Computed values

* Pb2AlNbO6 in Pmm2: HSE volume per atom 12.3 Å^3/atom
* MnZnO2 in P-4m2: GGA-PBEsol volume per atom 12.4 Å^3/atom
* CaFe2Si2 in I4/mmm, -2% uniaxial strain along [100]: r²SCAN volume per atom 15.5 Å^3/atom
* HfAg2Au in I4/mmm: GGA-PBEsol volume per atom 17.5 Å^3/atom
* zinc orthovanadate in P-1, at p = 5 GPa: Hartree-Fock volume per atom 12.1 Å^3/atom
* MAX-phase niobium germanium carbide: HSE volume per atom 14.1 Å^3/atom
* TaNb2Mo5 in I4/mmm, -0.5% biaxial strain parallel to (001): HSE12+SOC volume per atom 16.1 Å^3/atom
* TaTiWMo in F-43m: PET-OMAD-S (machine-learned potential) volume per atom 16.0 Å^3/atom
* NiCuIn4 in P4/mmm: HSE volume per atom 20.3 Å^3/atom
* Li3Ta2NbO9 in Cmmm: HSE volume per atom 12.1 Å^3/atom
* LaRuZnB2 in I-4m2: HSE volume per atom 14.9 Å^3/atom
* Ga4AlP2As3 in R3m, -1.5% biaxial strain parallel to (0001): r²SCAN volume per atom 21.3 Å^3/atom